Calculated properties

Formula  Case  Theory  Remark  Maximum total electron-impact ionization cross section [Å²]  Electron energy at the ionization cross section maximum [eV]
gaseous AuF3  name: gold trifluoride  binary-encounter-Bethe (BEB) theory on G0W0 levels//ωB97X-D3(BJ)  not checked against measurements  8.97  107